{"formula": "Ga₇Sb₄As₃", "sg": "R3m, #160", "xc": "PET-OMAD-S (machine-learned potential)", "energy of formation [eV per atom]": -0.18}
{"formula": "Ba₂PbTiO₆", "sg": "Fm-3m, #225", "xc": "r2SCAN+rVV10", "energy of formation [eV per atom]": -2.74}